Calculated properties

We ran HSE06 + spin-orbit coupling on GeO (No. 31) and found that its n_i(900 K) is 4e+15 cm⁻³.
We ran HSE06 + spin-orbit coupling on cubic BAs and found that its n_i(900 K) is 1.4e+15 cm⁻³.
When stibnite (Sb2S3) is calculated with r²SCAN + spin-orbit coupling, the n_i(900 K) is 3e+16 cm⁻³.
We ran r²SCAN + spin-orbit coupling on NbCl4 (No. 12) (remark: The undoped crystal's own electrons and holes change the coefficient by 10 μV/K or more up to 10¹⁹ per cm³ at 900 K, and the second set's often at heavier doping and lower temperature too. Those values, of which some even have their sign reversed, hang on the gap, and on giving electrons and holes the same relaxation time. r2SCAN usually makes a gap too narrow. HSE06 gives these bands a gap of 2.02 eV; The holes are so heavy that they may hop rather than move in bands, which the calculation assumes) and found that its n_i(900 K) is 8.2e+17 cm⁻³.
We ran r²SCAN + spin-orbit coupling on In7Te10 (No. 155) (remark: The undoped crystal's own electrons and holes change the coefficient by 10 μV/K or more up to 10¹⁸ per cm³ at 900 K, and the second set's often at heavier doping and lower temperature too. Those values hang on the gap, and on giving electrons and holes the same relaxation time. r2SCAN usually makes a gap too narrow. In the DFT code and without spin-orbit coupling, HSE06 gives these bands a gap of 1.72 eV) and found that its n_i(600 K) is 1.4e+15 cm⁻³ and its n_i(900 K) is 1.6e+17 cm⁻³.
We ran r²SCAN + spin-orbit coupling on Ir2CaP2 (No. 154) (remark: The undoped crystal's own electrons and holes change the coefficient by 10 μV/K or more up to 10¹⁸ per cm³ at 300 K, up to 10²⁰ at 600 K and up to 10²⁰ at 900 K, and the second set's often at heavier doping and lower temperature too. Those values, of which some even have their sign reversed, hang on the gap, and on giving electrons and holes the same relaxation time. r2SCAN usually makes a gap too narrow. HSE06 gives these bands a gap of 0.57 eV) and found that its n_i(300 K) is 1e+17 cm⁻³, its n_i(600 K) is 1.1e+19 cm⁻³ and its n_i(900 K) is 6.9e+19 cm⁻³.
When AgCuHgSiSe4 (I-4) is calculated with HSE06 + spin-orbit coupling, the n_i(600 K) is 7e+15 cm⁻³ and the n_i(900 K) is 2.2e+17 cm⁻³.
When In2ZnTe2S2 (No. 1) is calculated with HSE06 + spin-orbit coupling, the n_i(900 K) is 6.6e+14 cm⁻³.